Pb(111) on TiO2(101) (anatase structure) | r2SCAN+rVV10 | interface spacing 2.63 Å
Al(001)/Pd₂Si(112̄1) (Fe2P type) | r2SCAN+rVV10 | interface spacing 1.74 Å
CuAu(101) on MgO(110) (rock salt structure) | r2SCAN+rVV10 | interface spacing 2.33 Å
Re(0001)/KBr(110) (rock salt type) | r2SCAN+rVV10 | interface spacing 2.71 Å
Sn(100)/Sc₂Si₂O₇(110) (thortveitite type) | r2SCAN+rVV10 | interface spacing 2.69 Å
Cu(001)/HfO₂(001) (tetragonal zirconia structure) | r2SCAN+rVV10 | interface spacing 1.82 Å
Ru(0001) on WC-ended W2C(110) (ζ-Fe2N structure) | r2SCAN+rVV10 | interface spacing 1.40 Å
W(110)/HfO₂(210) (polar orthorhombic hafnia structure) | r2SCAN+rVV10 | interface spacing 1.43 Å
Cu(001)/GaN(112̄0) (wurtzite type) | r2SCAN+rVV10 | interface spacing 1.90 Å
Ni(111)/ZnWO₄(010) (wolframite type) | r2SCAN+rVV10 | interface spacing 1.94 Å
Al₃Sc(111)/TiAl-terminated Ti₃AlC(001) (antiperovskite type) | r2SCAN+rVV10 | interface spacing 2.31 Å
Cr(110)/Zr-terminated SrZrO₃(010) (orthorhombic perovskite type) | r2SCAN+rVV10 | interface spacing 1.57 Å
Ag(111) on Si2N2O(110) (sinoite structure) | r2SCAN+rVV10 | interface spacing 1.96 Å
Al(001)/PtSi(210) (MnP type) | r2SCAN+rVV10 | interface spacing 1.18 Å
Rh(111)/ZrSiO₄(100) (zircon type) | r2SCAN+rVV10 | interface spacing 2.01 Å
CuPd(110)/C(0001) (graphite structure) | r2SCAN+rVV10 | interface spacing 3.09 Å
Pt(111)/LaInO₃(100) (orthorhombic perovskite type) | r2SCAN+rVV10 | interface spacing 1.97 Å
Cu₃Au(111)/HfC(110) (rock salt type) | r2SCAN+rVV10 | interface spacing 1.95 Å
Pt(111)/MgSiN₂(100) (β-NaFeO2 type) | r2SCAN+rVV10 | interface spacing 2.10 Å
Ag(111)/HfO₂(101) (tetragonal zirconia structure) | r2SCAN+rVV10 | interface spacing 2.44 Å
Pd(001)/Sr₂TiO₄(001) (K2NiF4 type) | r2SCAN+rVV10 | interface spacing 2.38 Å
Y(0001)/TaN-terminated Ta₂N(101̄1) (ε-Fe2N type) | r2SCAN+rVV10 | interface spacing 1.80 Å
CuPd(110)/SnO₂(110) (rutile type) | r2SCAN+rVV10 | interface spacing 1.65 Å
TiAl(101)/Zr-terminated SrZrO₃(010) (orthorhombic perovskite type) | r2SCAN+rVV10 | interface spacing 2.00 Å
Os(0001)/ZnF₂(110) (rutile type) | r2SCAN+rVV10 | interface spacing 2.06 Å
Rh(111)/Nb₂C(0001) (anti-CdI2 type) | r2SCAN+rVV10 | interface spacing 2.18 Å
TiN(001)/Si₃N₄(0001) (α-silicon nitride structure) | r2SCAN+rVV10 | interface spacing 2.13 Å
Cr(110)/KTaO₃(110) (cubic perovskite type) | r2SCAN+rVV10 | interface spacing 1.28 Å
Ti(0001)/CoSi(001) (FeSi type) | r2SCAN+rVV10 | interface spacing 1.89 Å
Ru(0001)/Ti-terminated Ti₂AlC(0001) (211 MAX type) | r2SCAN+rVV10 | interface spacing 2.27 Å
Sb(0001)/GeO₂(110) (rutile structure) | r2SCAN+rVV10 | interface spacing 2.48 Å
CuZn(110)/Pt-terminated PtCoO₂(0001) (delafossite type) | r2SCAN+rVV10 | interface spacing 2.12 Å